| formula | symmetry | case | theory | valence band maximum below the vacuum level [eV] |
|---|---|---|---|---|
| (001) orthorhombic BiF2Cl surface | Cmcm | film 14.3 angstroms in thickness | DFT (PBEsol) | 7.90 |
| Y2CBr2 | R-3m | sheet, 2 layers | r2SCAN+D3(BJ)-ATM | 5.87 |
| (11-20) trigonal Cs2LiCrBr6 surface | P-3m1 | film 11.2 angstroms in thickness | DFT (PBEsol) | 5.56 |
| monoclinic CdSn2O2Br2 | C2/m | 2D sheet, N = 2 layers | HSE12s | 6.35 |
| (110) antifluorite Li2S surface | Fm-3m | film 4.0 angstroms in thickness | PBEsol+D3(BJ) | 5.21 |
| (010) monoclinic Sc2Ag2SnS6 surface | C2/m | film 16.7 angstroms in thickness | r2SCAN+rVV10 | 5.27 |
| (010) orthorhombic SrCa2Te3 surface | Immm | film 9.6 angstroms in thickness | HSE03 | 4.93 |
| ordered W0.5Mo0.5S2 | - | neutral S_Mo in a sheet, 24-atom supercell | DFT (PBEsol) | 5.30 |